Calculated properties

formula  space group  case  method  result
Bi2Ti4O11 (bismuth tetratitanate)  #15  aluminum substituting for titanium  r2SCAN, against HSE06's band edges  defect donor level below the conduction band edge 2.76 eV; deepest defect transition level, from the nearer of the VBM and CBM 0.84 eV; acceptor ionisation energy (EA − EV) 0.84 eV
ZnCdSi2P4  #82  potassium substituting for cadmium  r2SCAN, against HSE06's band edges  defect donor level below the conduction band edge 1.21 eV; acceptor ionisation energy (EA − EV) 0.92 eV; deepest defect transition level, from the nearer of the VBM and CBM 0.92 eV
Al2YN3  #36  fluorine in an interstitial position  r2SCAN, against HSE06's band edges  defect donor level below the conduction band edge 1.95 eV; deepest defect transition level, from the nearer of the VBM and CBM 1.43 eV; acceptor ionisation energy (EA − EV) 1.43 eV
PdGeS3  #12  iron substituting for germanium  r2SCAN+rVV10, against HSE06's band edges  defect donor level below the conduction band edge 2.22 eV; acceptor ionisation energy (EA − EV) 1.12 eV; deepest defect transition level, from the nearer of the VBM and CBM 1.10 eV